DFT results

compound & space group & case & method & volume [Å³/atom] \\
\hline
orthorhombic Sr₂ZrPbO₆ & Amm2, orthorhombic & 2 GPa & PET-OMat-S (machine-learned potential) & 15.0 \\